ωB97M-V/SMD//B3LYP-D4 with no outer waters gives the aqueous [TeOF₃(OH)]²⁻ ion (square-pyramidal, 2S+1 = 1) a lowest Te–F Wiberg bond index of 0.29, a largest Te–F Wiberg bond order of 0.35, a tellurium–oxo Wiberg bond order (WBO) of 1.08 and a Wiberg bond order of the Te–hydroxide bond of 0.55.